Si4Ge3C (P-43m) by PBE -> longitudinal sound speed in the polycrystalline material 6.813 km/s, polycrystalline transverse sound velocity 4.118 km/s, θ$_D$ from the mean sound velocity 513.1 K
(110) beta1-NiZn surface, 11.5 Å film by LDA -> E$_{surf}$ 2.64 J/m^2
In$_2$GaAlO$_6$ (Cm) by PBE+D3 -> m$_e$* 0.22 mₑ
Zn2SSe (P3m1), (11-20) surface, 5.8 Å film by PBE -> electron affinity (EA) 3.44 eV
Sb$_2$OTe$_2$ (C2/m), neutral Sb-on-Te antisite defect (site 2 of 2), 30-atom cell by PBE+D3(BJ) -> average outward breathing displacement of the defect's nearest neighbours -0.106 Å, maximum change in position of a host atom 0.153 Å
Ti$_2$WAl$_9$ (P4/mmm), Zr on the Ti site, 1 in 4 by PBEsol -> density of states within about 0.4 eV of the Fermi energy 0.577 states/eV per atom
Cs$_2$KTeH (P4/mmm) by PET-OMat-S (machine-learned potential) (remark: doubtful: the cell and its end members may not have kept one structure) -> alloy formation enthalpy from the Pm$\bar{3}$m parent compounds K$_3$TeH and Cs$_3$TeH 27.08 meV per atom
BP, 2D sheet by r²SCAN -> electron affinity (EA) 4.15 eV
ordered Ge$_{1.5}$Si$_{1.5}$N$_4$ (R$\bar{3}$m), Ga on the Ge site (6-fold site), 1 in 6 by PBEsol -> total magnetization of the cell 0.998 μB, maximum spin magnetic moment on a single atom 0.086 μB
(11$\bar{2}$0) CdHgSSe surface (R3m), 8.6 Å film by PBE -> theoretical band gap 1.01 eV
SbTe (P$\bar{3}$m1) by PBE+D3(BJ) -> a-axis lattice constant 4.290 Å, lattice parameter c 23.38 Å; vs experiment: a = 4.26, c = 23.9 Å (BiSe type)
(111) cubic Rb$_2$S surface, 18.1 Å film by PBE+D4 -> IP 2.86 eV
(010) InGa$_2$Al$_2$As$_5$ surface (Cm), 8.2 Å film by r²SCAN -> electron affinity (EA) 3.94 eV
(100) BaCoFeAs$_2$ surface (I$\bar{4}$m2), 7.7 Å film by PBEsol (remark: doubtful) -> mean NN distance 2.447 Å, slab thickness d between the centres of the outermost atoms 6.444 Å, minimum atomic pair distance r$_{min}$ 2.188 Å
Li2GaPTe (P4/mmm), (110) surface, 10.2 Å film by r²SCAN -> work function φ 4.72 eV
(100) Sr$_2$HfSnO$_6$ surface (I4/m), 11.4 Å film by PBEsol -> electron affinity (EA) 3.39 eV